First-principles data

| crystal | space group | system | method | result |
|---|---|---|---|---|
| TaNbW10 | P-1 | - | DFT-PBEsol | density of states within about 0.4 eV of the Fermi level 0.405 states/eV per atom |
| W2Mo2S7Se | P3m1 | +1.5% biaxial strain in the (0001) plane | r²SCAN+D3(BJ) | strain normal to the (0001) plane -0.555 % |